First-principles data

Q: What does r2SCAN+rVV10//rev-vdW-DF2 give for the reaction TiCpCl3* → Ti(cyclo[CCHCHCHCH])Cl3* + H* on Si-terminated TiSi(210) (axes b < c < a) (remark: this method puts whole depositions too far uphill; a bond is so stretched that an adsorbate may be little more than its pieces)?
A: The reaction energy (each species adsorbed separately) is -0.22 eV.

Task: estimate the r2SCAN+rVV10 result for polar orthorhombic (Pca21) ZrO2 with Sc on 6.25% of the cation sites and Ta on 6.25% of the cation sites (stress-free, one quasi-random Zr28Sc2Ta2O64 cell, uniform polarization reversal through the tetragonal structure).
Answer: volume per cation site (at the transition state) 33.73 Å³ and calculated band gap (at the transition state) 4.34 eV

Q: What does r2SCAN ΔSCF on r2SCAN+rVV10 geometries give for an F atom (bonded to Al and 2 Ru of the surface) of reacted NF3 (split into N (on Al and Ru) and 3 × F (on Al and Ru)) on bare RuAl(110) (coverage 1.00 per nm²) (remark: its lab check passed, but had no case like this; other products may be lower)?
A: The core-level F 1s binding energy (from the Fermi level, calibrated to one measured line) is 684.38 eV.

Task: estimate the harmonic transition-state theory on r2SCAN+rVV10//rev-vdW-DF2 result for N,N'-dimethylacetamidinate transfer from adsorbed Al(N(CH₃)₂)(Me-amd) to the Al/Ir-terminated IrAl(110) surface leaving adsorbed Al(N(CH₃)₂) (Me-amd: N,N'-dimethylacetamidinate) (remark: the same calculation in rev-vdW-DF2 missed its lab check on barriers; DFT didn't follow the whole path).
Answer: log10 of the forward rate constant in s⁻¹ (200 °C) 2.2, log10 of the forward rate constant in s⁻¹ (300 °C) 3.9, log10 of the forward rate constant in s⁻¹ (400 °C) 5.1 and log10 of the backward rate constant in s⁻¹ (300 °C, per site at unit coverages) 7.0

Q: What does ωB97M-V/C-PCM//B3LYP-D4 give for the aqueous cleavage of the Si-N bond of SiF3-NHSiH3 (a cluster model of silicon nitride) by HF2⁻ with NH4⁺ (3 further explicit waters, etchant at 1 mol/L, its parts already together, associative path) (remark: this method missed its lab check; no saddle was found, so a constrained structure stands in for it)?
A: The Gibbs energy of the fourth transition state relative to the separated reactants (Si-N breaks, 25 °C) is -46.5 kJ/mol.

Q: What does HSE06 give for SrCu₂Sb₂ [P4/nmm, tetragonal] (r2SCAN structure)?
A: The ballistic conductance per area (across the (001) plane) is 0.173 ×10¹⁵ S/m², the ballistic conductance per area (across the (100) plane) is 0.488 ×10¹⁵ S/m², the ballistic conductance per area (across the (110) plane) is 0.428 ×10¹⁵ S/m², the ballistic conductance per area (across the (101) plane) is 0.458 ×10¹⁵ S/m² and the ballistic conductance per area (across the (111) plane) is 0.416 ×10¹⁵ S/m².

Task: estimate the transition-state theory on optB88-vdW//r2SCAN+rVV10 result for MoO2Cl2 adsorbed on a full inhibitor layer of acetylacetone (enol) (bound by Hacac → C5H7O2* + ½ H2; 2.7 per nm²) on clean Cu(111) (1.48 nm² cell, gas at 10 Pa) (remark: not checked against measurements; the adsorbed precursor is ionized, so this holds only at about one per cell; with estimated vibrations).
Answer: log10 of the equilibrium fractional coverage by the intact molecule, ignoring reactions (400 °C) -8.0

Task: estimate the r²SCAN result for Ru [P6₃/mmc, hexagonal] (in tension along [0001], other stresses relaxed).
Answer: Young's modulus (at small strain) 592 GPa

Q: What does PBE0-D3(BJ) on r2SCAN+rVV10 geometries give for one Ar atom in porous organosilicate glass (SiCOH) with two methyl groups to three Si (modelled as Si27C18O45H54) (at one cell's lowest site, centred 2.88 Å from the nearest atom of the undisturbed glass, closest contact Ar to H 3.01 Å) (remark: not checked against measurements; the glass is a bond-switching model)?
A: The solution energy (from the free gas, negative if bound) is -0.19 eV.

Task: estimate the r²SCAN result for the four-layer ABC-stacked (cubic) inclusion on (0001) in BeO [P6₃mc, hexagonal] (both faces together, repeated every 52 Å) (remark: not checked against measurements).
Answer: calculated band gap without the fault 8.557 eV

Q: What does PBE0-D3(BJ)/SMD//B3LYP-D4 give for the aqueous cleavage of the Si-O bond of SiH3-OH by HF with H3O⁺ (3 further explicit waters, etchant at 1 mol/L, its parts already together, associative path) (remark: this method missed its lab check)?
A: The Gibbs energy of the reactant complex relative to the separated reactants (25 °C) is 21.3 kJ/mol, the Gibbs energy of the first transition state relative to the separated reactants (Si-F forms and 3 H transfers, 25 °C) is 45.6 kJ/mol, the Gibbs energy of the intermediate relative to the separated reactants (adduct, 25 °C) is 10.7 kJ/mol, the Gibbs energy of the second transition state relative to the separated reactants (Si-O breaks and H transfer, 25 °C) is 11.3 kJ/mol and the Gibbs energy of the product complex relative to the separated reactants (25 °C) is 6.1 kJ/mol.

Q: What does PBE0-D3(BJ) give for gaseous SeMe(OMe)?
A: The Se-C distance (centre to ligand) is 1.934 Å, the Se-O distance (centre to ligand) is 1.797 Å, the intrinsic atomic orbital charge on the central Se is 0.42 e and the Bader charge on the central Se is 0.58 e.

Task: estimate the LDA result for yttrium-doped wurtzite Al₀.₆₇Sc₀.₃₃N (12.5% of cation sites) (stress-free, one quasi-random Al26Sc16Y6N48 cell, single domain) (remark: not checked against measurements).
Answer: elastic constant C11 266 GPa, elastic constant C12 160 GPa, elastic constant C13 137 GPa, elastic constant C33 166 GPa and elastic constant C44 99 GPa

Task: estimate the TASK result for S on O's site near the interface of amorphous Al2O3 on monolayer MoS2 (1.0 Å into the amorphous Al2O3 from interface 1, at a site bonded to 3 Al) (remark: one site in one model; includes a wider rearrangement of the stack; not converged with the cell's size; the same calculation in HSE06 missed its lab check).
Answer: transition level above valence band of monolayer MoS2 (+2/0) 0.24 eV

Q: What does DD-RSH-CAM give for W on Hf's site in HfO2 [Pca21]?
A: The distance from the W atom to its nearest neighbour, O (charge -1) is 2.07 Å, the displacement of the W atom from the lattice site (charge -1) is 0.29 Å, the distance from the W atom to its nearest neighbour, O (charge -3) is 2.02 Å, the displacement of the W atom from the lattice site (charge -3) is 0.70 Å, the distance from the W atom to its nearest neighbour, O (charge -4) is 2.01 Å and the displacement of the W atom from the lattice site (charge -4) is 0.74 Å.

Q: What does transition-state theory on HSE06-D3(BJ)//r2SCAN+rVV10 give for butanal adsorbed on Si(100)-(2×1):H with one H per dimer atom (1.18 nm² cell) (remark: not checked against measurements)?
A: The log10 of the rate constant of molecular desorption in s⁻¹ (150 °C) is 12.8.

Task: estimate the HISS result for a Si dangling bond (backed by three Si, a model of the Pb1 centre) near the interface of Si₄O₅N₂/Si(001) interface (1.0 Å into the Si from interface 2, total charge 0, reaction: Si-H + HF → Si-F + H2) (remark: one path at one site in one model; not checked against measurements).
Answer: energy of the initial state relative to the neutral passivated site alone and HF in the gas 0.43 eV, energy of the transition state relative to the neutral passivated site alone and HF in the gas 1.97 eV, energy of the final state relative to the neutral passivated site alone and HF in the gas 0.00 eV and reaction energy from separated reactants to separated products -0.61 eV

Q: What does r²SCAN give for O diffusion along the Σ3 (111)[1-10] symmetric tilt grain boundary in fcc Rh (remark: this method missed its lab check)?
A: The energy of the substitutional O above the most stable state of O there is 0.25 eV and the energy of the interstitial O above the most stable state of O there is 0.00 eV.

Q: What does r2SCAN+rVV10 give for pseudomorphic Zn/Al(111) (3 monolayers)?
A: The work function is 4.46 eV, the shortest distance from the first layer to substrate Al is 2.74 Å and the magnitude of the top layer's Hirshfeld spin moment per atom is 0.00 μB.

Task: estimate the binary-encounter-Bethe (BEB) theory on Hartree-Fock orbitals with an ωB97M-V threshold result for gaseous Ru(MeCp)(NH2) (name: amido(methylcyclopentadienyl)ruthenium) (remark: not checked against measurements; Hartree-Fock's electronic state may differ from DFT's).
Answer: electron-impact ionization rate coefficient (Maxwellian electrons, kT = 2 eV) 1.2e-15 m³/s, electron-impact ionization rate coefficient (Maxwellian electrons, kT = 3 eV) 7.1e-15 m³/s, electron-impact ionization rate coefficient (Maxwellian electrons, kT = 5 eV) 3.6e-14 m³/s and electron-impact ionization rate coefficient (Maxwellian electrons, kT = 10 eV) 1.6e-13 m³/s

Task: estimate the GGA-PBEsol result for La–Sc co-doped polar o-phase HfO₂ (Pca2_1) with La on 3.12% and Sc on 3.12% of cation sites, compensated by vacancies on 1.56% of O sites (stress-free, one quasi-random Hf30LaScO63 cell, single domain, axis 1 the long one and 3 along the polarization as counted from fluorite) (remark: not checked against measurements).
Answer: piezoelectric constant e33 -1.36 C/m², piezoelectric constant e31 -1.44 C/m², piezoelectric constant e32 -1.52 C/m², piezoelectric constant e15 -0.22 C/m² and piezoelectric constant e24 0.60 C/m²

Q: What does B2GP-PLYP-D3(BJ)//ωB97X-D3(BJ) give for the gas-phase dissociative ionization e⁻ + GeHEt2 → GeHEt + C2H5⁺ + 2 e⁻ (remark: not checked against measurements)?
A: The thermochemical threshold energy at 0 K is 10.06 eV.

Q: What does r2SCAN+rVV10 give for Cl₂ on α-cristobalite SiO₂(101) with 4.9 Si-CH₃/nm² (coverage 0.61 per nm², intact) (remark: at best metastable, as a reacted form is lower in r2SCAN+rVV10)?
A: The deformation energy of the surface is 0.03 eV, the deformation energy of the adsorbate is 0.00 eV, the interaction energy of the deformed adsorbate and surface is -0.31 eV, the nonlocal dispersion term of the adsorption energy is -0.16 eV, the zero-point energy change on adsorption is 0.02 eV and the highest harmonic wavenumber of the adsorbate is 521 cm-1.

Task: estimate the ωB97X-D3(BJ) result for gaseous WCl(NH2)⁻ (quartet, anion of: amidochlorotungsten).
Answer: zero-point energy 0.673 eV, lowest harmonic wavenumber 49 cm-1 and highest harmonic wavenumber 3605 cm-1